formula; space group; method; result
Sr5GeSb2; Pnma; r2SCAN+rVV10; "electron mass (along b) 0.40 m_e; electron mass (along c) 0.72 m_e; electron mass (along a) 0.90 m_e"
K3 Nb1 Pb2 S6; C2/m; r2SCAN+rVV10; "electron mass (at 2° from a) 2.7 m_e; electron mass (along b) 3.0 m_e; electron mass (at 2° from the normal to the ab plane) 6.6 m_e"
C14H6Br2O2; P-1; r2SCAN+rVV10; "electron mass (at 16° from [1−10]) 2.1 m_e; electron mass (at 11° from [110]) 6.8 m_e; electron mass (at 6° from the normal to the ab plane) 45 m_e"
Ba1 N10 Si7; Pc; DFT-r2SCAN; "electron mass (along b) 0.54 m_e; electron mass (at 8° from a) 0.66 m_e; electron mass (at 8° from the normal to the ab plane) 1.9 m_e"
Hg2TlF; Pmmn; r2SCAN+rVV10; "electron mass (along a) 0.13 m_e; electron mass (along b) 0.54 m_e; electron mass (along c) 1.5 m_e"
KTmCdBr6; P-31c; r2SCAN+rVV10; "electron mass (in the ab plane) 0.59 m_e; electron mass (along c) 3.2 m_e"
Ag2 O7 S2; C2/m; DFT-r2SCAN; "electron mass (along a) 0.42 m_e; electron mass (along b) 0.50 m_e; electron mass (normal to the ab plane) 0.51 m_e"
Cl11 P1 W4; P1; r2SCAN+U+rVV10; "electron mass (at 9° from c) 1.0 m_e; electron mass (at 9° from [1−10]) 3.0 m_e"
Bi1 Br6 Cs1 In2; R3; r2SCAN+rVV10; "electron mass (in the ab plane) 1.1 m_e; electron mass (along c) 2.0 m_e"
HfS3; Cmcm; r2SCAN+rVV10; "electron mass (along c) 0.29 m_e; electron mass (along a) 1.1 m_e; electron mass (along b) 5.1 m_e"
As1 Dy1 O4; I41/amd; DFT-r2SCAN; "electron mass (in the ab plane) 0.49 m_e; electron mass (along c) 0.44 m_e"
Pb3 S15 Sb8; C2/c; r2SCAN+rVV10; "electron mass (at 13° from [101]) 0.48 m_e; electron mass (at 22° from a) 1.0 m_e; electron mass (along b) 1.2 m_e"
C16H13BrO2; P21; r2SCAN+rVV10; "electron mass (along b) 1.6 m_e; electron mass (at 15° from [10−1]) 34 m_e"
C15H10N2OS; P-1; r2SCAN+rVV10; "electron mass (at 8° from [1−10]) 13 m_e; electron mass (at 6° from [110]) 31 m_e"
C4H12CuN2O4; P21/c; r2SCAN+rVV10; "electron mass (at 14° from c) 4.7 m_e; electron mass (at 14° from the normal to the bc plane) 6.8 m_e"
BiInO3; Pnma; DFT-r2SCAN; "electron mass (along a) 0.50 m_e; electron mass (along b) 0.82 m_e; electron mass (along c) 0.85 m_e"